When Zn2InSbO6 in R3 is calculated with DFT-HSE06, the calculated bandgap energy is 3.09 eV.
When La2H4Se in P-3m1 is calculated with DD-RSH-CAM with spin-orbit coupling, the calculated bandgap energy is 1.17 eV.